DFT results

Q: What does HSE06 give for a F-on-O substitution complexed with a Lu-on-Hf substitution in monoclinic hafnium oxide (space group P2_1/c) (charge -1, spin 1/2, on the O site with 3 Hf at a mean 2.08 Å, about C1 symmetry, nucleus: F with 2 Hf at 2.16 to 2.22 Å, 1 Lu at 2.23 Å and 1 O at 2.48 Å, part of the defect, 2.16 Å from the atom with the most spin) (remark: in a test radical the isotropic part was over 25% off the all-electron value)?
A: The principal ¹⁹F hyperfine value (smallest in size) is 5.91 MHz, the principal ¹⁹F hyperfine value (middle in size) is 6.97 MHz, the principal ¹⁹F hyperfine value (largest in size) is 25.0 MHz and the core-polarization part of the isotropic ¹⁹F hyperfine coupling is -2.32 MHz.

Q: What does r2SCAN+rVV10 give for a gain peak (mostly the antisymmetric Si-O stretch of O bonded to two Si) in the infrared difference spectrum (after less before, reacting groups only, field normal to the surface, 20 cm-1 line width) of the step O-H* + SiMe2(NMe2)2 → O-SiMe(NMe2)2* + CH4 on a-SiO2 terminated by OH at an areal density of 4.1 nm⁻² (simulation cell of 1.5 nm²) (remark: such values missed their lab check in r2SCAN+rVV10; one small patch, and a learned potential made the glass; the product may have lower forms)?
A: The harmonic wavenumber is 1154 cm-1.